Simulation summary

rhombohedral ordered AgTe0.25S1.75 (R3) by GGA-PBEsol → magnetization M 0.0 μB/atom
MS2-LiB (P63/mmc) by r2SCAN+rVV10 → mean atomic volume 11 Å³/atom